Simulation summary

compound, symmetry, case, theory, result
PON, P2_12_12_1, -, GW (G0W0@r²SCAN), computed VBM–CBM gap 8.02 eV
Cu3GeS4, Pmn2_1, -, "Meep, on r²SCAN+rVV10", WGP extinction ratio at 193 nm 31.5 dB; WGP transmittance at 193 nm 26 %
LiVRuSi, P4/nmm, -, r2SCAN meta-GGA, net spin moment 0.00 μB per atom
NbTc2Ge, Fm-3m, -, r2SCAN meta-GGA, formation enthalpy -0.32 eV/atom
wurtzite BeS, -, "temperature: 300, grain: 1000", Boltzmann equation in r²SCAN, "average κ_L at 300 K (BTE, r2SCAN) 119.36 W m-1 K-1; κ_lat along the lowest-conductivity axis (T = 300 K, BTE, r²SCAN) 115.93 W m-1 K-1; anisotropy factor κ_lat(max)/κ_lat(min) at T = 300 K from the BTE with the r2SCAN meta-GGA 1.04; mean relative phonon linewidth at 300 K (BTE, r2SCAN) 0.32 %; off-diagonal fraction κ_OD/κ_L at 300 K (BTE, r2SCAN) 0.03 %; direction-averaged κ_L (r2SCAN, phonon BTE, 300 K, grain size 1000 nm) 89.85 W m-1 K-1"
Tl4RaSe7, Pc, -, r²SCAN+rVV10, rigidity modulus 6 GPa; E-modulus 17 GPa
Y3Zr9Pt9Au3Sb16, R3m, -, r2SCAN meta-GGA, rigidity modulus 42 GPa; E-modulus 107 GPa
RhIrSb2Se2, P2_1, -, r2SCAN meta-GGA, rigidity modulus 82 GPa; E-modulus 204 GPa
NaBiSe2, R-3m, -, r²SCAN+rVV10, net spin moment 0.00 μB per atom
Ba2CuO3, P4_2/mmc, -, r²SCAN+U with independent particles and r²SCAN+U's gap, ion-clamped dielectric constant within the independent-particle approximation (IPA) 5.62; abs. coeff. (589 nm) 11.61 per μm
Hg3UO6, R-3, (01-12) facet, r2SCAN meta-GGA, valence band maximum below the vacuum level 6.84 eV
Nb6Si5, Ibam, (031) facet, r2SCAN meta-GGA, work function φ 4.02 eV